First-principles data

Within r2SCAN on r2SCAN+rVV10 geometries, a Pca2_1 Hf0.5Zr0.5O2 (001) slab in vacuum (6 cation layers) (polar axis c, Hf and Zr in alternate planes, with 1 × (F⁻ added on the positive face and O replaced by F on the negative face) per 26 Å² cell) (remark: not checked against measurements; rough, as the bare film leaves this phase) is found to have an energy of reaction of HF with the clean slab to give surface charges and H2O, per charge pair (negative if downhill) of -1.372 eV.